First-principles data

We ran DFT (r2SCAN) on an O atom (bonded to 3 In and 1 Ga; 3.86 Å from the defect) at an O vacancy (charge +2; the missing O was bonded to 2 In and 1 Ga; nearest metals Ga at 2.1 Å, In at 2.5 Å, In at 2.7 Å, In at 3.1 Å and In at 3.2 Å) in non-crystalline In-Ga oxide of metal composition In:Ga = 3:1 (remark: such values missed their lab check; a learned potential made the glass; the sign means little, as η is near 1) and found that its ¹⁷O QCC (C_Q) is 2.58 MHz and its EFG asymmetry parameter η is 0.93. We ran PBEsol on HSE06 geometries on Al on Hf's site next to Ti on Hf's site in HfZrO4 [Pc] (polar orthorhombic phase, Hf and Zr in alternate (001) planes, charge -2, spin 1/2, about C1 symmetry, nucleus: O with 1 Hf at 2.00 Å, 1 Zr at 2.10 Å and 1 Ti at 2.13 Å, 2.13 Å from the atom with the most spin) and found that its Fermi contact hyperfine coupling a_iso of ¹⁷O is 0.37 MHz, its ¹⁷O anisotropic hfi parameter (A∥ − a)/2 is -1.92 MHz, its quadrupolar coupling constant χ of oxygen-17 is 1.52 MHz and its atomic spin population (Voronoi partitioning) is 0.024 electrons. We ran PBEsol on HSE06 geometries on Ag on Ge's site in rutile GeO2 [P42/mnm] (charge -1, spin 1, about D2h symmetry, nucleus: O with 2 Ge at 1.82 to 1.84 Å and 1 Ag at 2.06 Å, 2.06 Å from the atom with the most spin, mean of 4 alike) and found that its Fermi contact hyperfine coupling a_iso of ¹⁷O is -34.9 MHz, its ¹⁷O anisotropic hfi parameter (A∥ − a)/2 is -14.5 MHz, its quadrupolar coupling constant χ of oxygen-17 is 8.06 MHz and its atomic spin population (Voronoi partitioning) is 0.171 electrons. When zinc at the coincidence-lattice interface between the (001) faces of W and TiN (on the most strongly compressed W site, 0.80 nm²/solute, 8:9 matched surface cells, rotated 45°, TiN strained by -0.2%/-0.2%) is calculated with DFT (r2SCAN) (remark: not checked against measurements; an idealized interface, with no sites tried inside the TiN), the impurity segregation energy with respect to the substitutional position in bulk W (negative = attractive) is -1.60 eV. We ran harmonic transition-state theory on rev-vdW-DF2 on the elementary step HI* → H* + I* on the Si-terminated TaSi₂(101̄2) surface bearing 6.5 pre-adsorbed I per nm² (supercell area of 1.53 nm²) (remark: this method missed its lab check on clean surfaces' barriers; the surface itself rearranges; an adsorbed state may be short-lived; the barrier may be too high, as the path starts above the reactants' lowest state; the layer rearranges into a higher form than its reference, and a lower one may exist; the search may have missed a lower arrangement of the layer) and found that its log10(k_1/s⁻¹), forward step, T = 200 °C is 1.5, its log10(k_1/s⁻¹), forward step, T = 300 °C is 3.4 and its log10(k_1/s⁻¹), forward step, T = 400 °C is 4.7. When Pd in place of one Ir atom 3.5 Å below the Si-terminated IrSi(011) surface (axes b < a < c) is calculated with rev-vdW-DF2, the height of the palladium atom over the uppermost atoms of the pristine surface is -3.43 Å, the off-centre displacement of the palladium atom is 0.12 Å, the shortest d(Pd–Si) is 2.43 Å, the shortest d(Pd–Ir) is 2.80 Å, the q_Bader(Pd) is -0.56 e and the largest shift in a host atom's position is 0.17 Å. When a C atom (in a molecule with no bond to the surface; bonded to H and 2 C; one of 3 alike) of intact adsorbed pyridine on OH-terminated amorphous SiO₂ (4.1 OH nm⁻²) (adsorption density 0.69 nm⁻²) is calculated with PBEsol ΔSCF on r2SCAN+rVV10 geometries (remark: not checked against measurements; one small patch, and a learned potential made the glass; the surface is metastable, as it has a lower form), the C 1s core-electron binding-energy shift relative to C bonded to H and 2 C in pyridine vapor, mean over 3 such atoms is -0.29 eV. When W on Ga's site with added H near the interface of amorphous SiO2 on amorphous InGaZnO4 (0.3 Å into the amorphous InGaZnO4 from interface 1) is calculated with HISS (remark: one site in one model; shallow levels aren't counted; the passivant doesn't stay bonded at the defect; its depth differs with its charge), the stable defect charge at E_F − E_V = 0, with E_V that of a-InGaZnO₄ is 4 e and the equilibrium charge state at E_F = E_C in a-InGaZnO₄ is 2 e. When Zn at the Y position in cubic yttrium sesquioxide [Ia3̄] (charge +1, spin 1, on the Y site with 6 O at a mean 2.28 Å, about C2 symmetry, nucleus: O with 1 Zn at 2.00 Å and 3 Y at 2.29 to 2.33 Å, 3.02 Å from the atom with the most spin, mean of 2 alike) is calculated with DD-PBE0 on HSE06 geometries (remark: a lower, rearranged state exists), the Fermi contact hyperfine coupling a_iso of ¹⁷O is -1.49 MHz, the ¹⁷O anisotropic hfi parameter (A∥ − a)/2 is -2.24 MHz, the quadrupolar coupling constant χ of oxygen-17 is -2.75 MHz and the atomic spin population (Voronoi partitioning) is 0.025 electrons. When a complex of O at the Se position and P at the Se position in 2H-tungsten(IV) selenide [P6₃/mmc] (2H polytype, at the measured lattice, charge 0, C1 symmetry, atom: the defect's O, with 3 W as neighbours) is calculated with DFT (r2SCAN), the Einstein frequency along the stiffest axis (all other atoms fixed) is 510 cm^-1, the Einstein-oscillator wavenumber ν̃_E for one atom vibrating along its second-stiffest axis in an otherwise rigid lattice is 483 cm^-1 and the Einstein wavenumber along the softest principal axis (all other atoms fixed) is 475 cm^-1. We ran ωB97X-D3(BJ) on the gas-phase oxidative addition CuCp + SiH4 → CuH(SiH3)Cp (remark: a species has a lower, rearranged form; a species is a high-lying triplet, not what would really form) and found that its Hirshfeld charge of the copper atom in the product is 0.36 e. We ran r2SCAN on HSE06 geometries on Cr at the Zr position in monoclinic zirconium(IV) oxide (charge +1, spin 1/2, about C1 symmetry, nucleus: Zr with 7 O at 2.06 to 2.31 Å, 3.33 Å from the atom with the most spin) (remark: hardly checked against measurements for such a metal; the isotropic part is numerically unsure by about 3 MHz; the isotropic part lacks core polarization; in a test radical the isotropic part was over 25% off the all-electron value) and found that its isotropic ⁹¹Zr HFCC is -9.06 MHz. When the reaction H2 → H* + H* (dissociative adsorption) on bare wurtzite ZnO(10-10) (cell area 1.34 nm²) is calculated with r2SCAN+rVV10 (remark: this method missed its lab check on barriers), the E(TS) − E(adsorbed reactants) is 0.17 eV, the TS energy relative to isolated reactants is -0.05 eV and the overall barrier E_b (biggest climb from any state to a downstream state in the energy diagram) is 0.17 eV. When gaseous GeH(NMe2)2 (name: bis(dimethylamido)hydridogermanium) is calculated with binary-encounter-Bethe (BEB) theory on G0W0 levels//ωB97X-D3(BJ) (remark: not checked against measurements), the peak position of the electron-impact ionization cross section is 70 eV. When a C atom (bonded to 3 H and C; one of 2 alike) of intact adsorbed HNEt2 on O-precovered Ru(0001) (0.25 ML, hcp sites, 2×2) (adsorption density 0.99 nm⁻²) is calculated with r2SCAN+rVV10, the C–H bond length is 1.09 Å, the bonded C–C distance is 1.51 Å and the height h above the top non-H atom of the adsorbate-free slab is 2.4 Å. We ran DFT (r2SCAN) on a Ga atom (neighbours O at 1.84, 1.85, 1.89 and 1.94 Å; nearest metal Zn at 3.00 Å; 4.5 Å from the defect) at an O vacancy holding one H (charge 0; as H on metal; the missing O was bonded to 1 Ga and 3 Zn; nearest metals Zn at 1.9 Å, Zn at 2.1 Å, Ga at 2.1 Å, Zn at 3.0 Å and Ga at 3.3 Å) in non-crystalline Ga-Zn oxide of metal composition Ga:Zn = 1:1 (remark: a learned potential made the glass; the structure isn't a minimum in HSE06; it may ionize in a larger cell; this form is never the stable one in HSE06) and found that its atomic s spin population ρ_s in the PAW sphere is 0.008 electrons, its p spin population ρ_p inside the atom's PAW sphere is 0.001 electrons and its d spin density integrated over the atom's PAW sphere is 0.000 electrons.